Simulation summary

- MnK4Br6 in R-3c: r2SCAN+U+rVV10 ω_max 192 1/cm, highest zone-center longitudinal optical phonon frequency 192 1/cm, average phonon frequency ⟨ω⟩ 100 1/cm, equivalent Debye temperature for the first phonon frequency moment 192 K, max. phononic bandgap width 0 1/cm, ZPE 18.6 meV per atom
- ordered SnSe0.5S0.5 in Pmn2_1: r2SCAN + SOC (remark: The undoped crystal's own electrons and holes change the coefficient by 10 μV/K or more up to 10¹⁸ per cm³ at 900 K, and the second set's often at heavier doping and lower temperature too. Those values hang on the gap, and on giving electrons and holes the same relaxation time. r2SCAN usually makes a gap too narrow. HSE06 gives these bands a gap of 1.01 eV) intrinsic Saa(600 K) 9 μV/K, intrinsic Saa(900 K) 49 μV/K, thermoelectric power of the undoped crystal parallel to the b axis at 600 K -873 μV/K, thermoelectric power of the undoped crystal parallel to the b axis at 900 K -679 μV/K, intrinsic Scc(600 K) -214 μV/K, intrinsic Scc(900 K) -177 μV/K
- BaP in P-62m, 300 K: r2SCAN+rVV10 50% quantile of the κL-weighted phonon frequency distribution for a 100 nm grain size 46 1/cm, 90% quantile of the κL-weighted phonon frequency distribution for a 100 nm grain size 103 1/cm
- Cu2CaF9 in P321: r2SCAN meta-GGA phonon free energy Fph(50 K) 51 meV per atom, phonon free energy Fph(100 K) 48 meV per atom, phonon free energy Fph(200 K) 36 meV per atom, phonon free energy Fph(298 K) 15 meV per atom, phonon free energy Fph(600 K) -90 meV per atom, phonon free energy Fph(1000 K) -286 meV per atom
- CaHfSe3 in P63/mmc: r2SCAN+rVV10 (remark: has imaginary modes; without LO-TO splitting) highest-frequency Γ mode without LO–TO splitting 257 1/cm
- RuTmGe in Pnma: r2SCAN meta-GGA (1/ρ)(dρ/dT) at 300 K 0.35 % per K, electrical resistivity at 77 K 12 micro-ohm cm, lowest 8 nm nanowire resistivity among the three axes at 300 K 53 micro-ohm cm, current-weighted average electron MFP ⟨ℓ⟩ at 300 K 2.5 nm, transport relaxation time τtr (Drude model, 300 K) 7.0 fs, electronic contribution to the thermal conductivity at 300 K (Wiedemann–Franz law) 11 W m-1 K-1
- Pb3Zr2TiO9 in Cm: r2SCAN meta-GGA (remark: signs depend on the cell's orientation) piezoelectric stress coefficient e31 2.59 C/m², piezoelectric stress coefficient e32 -0.46 C/m², piezoelectric stress coefficient e33 -4.74 C/m², piezoelectric stress coefficient e35 1.52 C/m²
- AuRbO2 in Cmcm: r2SCAN meta-GGA formation energy relative to the convex hull 0.0 meV per atom, crystal binding energy relative to isolated atoms 3.35 eV atom⁻¹, ρ 6.03 g cm⁻³, ΔEf with SOC -0.915 eV atom⁻¹; vs lab value: density 6.2 g/cm³ (KCuO2 type, X-ray diffraction)